Calculated properties

Formula  Symmetry  System  Functional  Remark  Largest screened d-shell local moment in the paramagnetic phase [μB]  Highest instantaneous on-site magnetic moment of the d electrons [μB]
MnCo2InN  P2/m  Bi substituting for In, 1 in 6  PBEsol+DMFT  not the ground state  3.026  3.293